DFT (r2SCAN) predicts that cobalt diarsenide (P21/c) (-1% [010] uniaxial strain) has a maximum distance from Co to its first-shell neighbors of 2.397 Å and a mean transverse normal strain of 0.159 %.